First-principles data

HSE06 predicts that Sr6Co(CN2)2N3 (P21212) has an electronic contribution to the dielectric constant of 4.50, an index of refraction (n) of 2.12, an optical anisotropy Δn of 0.189, a sub-bandgap reflectance of 0.129 and an electronic part of the polarisability (α_el) of 35.7 Å³ per formula unit.